Calculated properties

With r2SCAN+rVV10, we obtain for Y5GaBi2 (Pnma) a density of states at the Fermi level with spin-orbit coupling of 0.44 per eV per atom.
Calculations on MgHfPtCu (F-43m, No. 216) with r2SCAN yield a density of states at the Fermi level with spin-orbit coupling of 0.52 per eV per atom and a cohesive energy with SOC of 4.83 eV atom⁻¹.
Calculations on PuSiPO (Pmc2_1, No. 26) with r2SCAN yield a density of states at the Fermi level with spin-orbit coupling of 0.60 per eV per atom.
With r2SCAN, we obtain for PtZnSi (Pnma, No. 62) a density of states at the Fermi level with spin-orbit coupling of 0.21 per eV per atom and a cohesive energy with SOC of 4.23 eV atom⁻¹.